Simulation summary

| Crystal | Space group | Case | Method | Remark | Result |
|---|---|---|---|---|---|
| CaZnIn4 | - | (110) film, about 13 Å thick (on the ordered crystal's own axes) | HISS | - | work function φ 3.71 eV |
| FePt3 | P63/mmc | - | DFT (PBEsol) | doubtful | spin polarisation in the vicinity of the Fermi level -24.68 % |